Crystal & Symmetry & Case & Functional & Result \\
\hline
cubic molybdenum (Mo) & Im$\bar{3}$m & chlorine interstitial at an edge dislocation with Burgers vector b = 1/2⟨111⟩, 1/2⟨111⟩(110) slip system, dislocation line along ⟨112⟩, one defect every 7.7 Å along the dislocation & PBEsol & bulk value of the shortest Cl bond length 2.16 angstrom; Löwdin charge of Cl in the bulk 0.50 e \\
cubic germanium (Ge) & Fd$\bar{3}$m & chlorine interstitial at the 90° Shockley partial, Burgers vector 1/6⟨112⟩, line along ⟨110⟩, glide plane (111), core structure: glide set, with the double-period reconstruction, one defect per 16.1 Å of line & r2SCAN & nearest-neighbor distance of Cl in bulk, q = +1 2.27 angstrom; Löwdin atomic charge on Cl in the bulk (q = +1) -0.06 e \\
cubic copper (Cu) & Fm$\bar{3}$m & chlorine interstitial at the 60-degree dislocation with a 1/2⟨110⟩ Burgers vector, 1/2⟨110⟩(111) slip system, dislocation line along ⟨110⟩, one defect every 7.6 Å along the dislocation & PBEsol & bulk value of the shortest Cl bond length 2.1 angstrom; Löwdin charge of Cl in the bulk -0.30 e \\
cubic wolfram (W) & Im$\bar{3}$m & chlorine interstitial at an edge dislocation with Burgers vector b = 1/2⟨111⟩, 1/2⟨111⟩(110) slip system, dislocation line along ⟨112⟩, one defect every 7.7 Å along the dislocation & PBEsol & bulk value of the shortest Cl bond length 2.15 angstrom; Löwdin charge of Cl in the bulk 0.61 e \\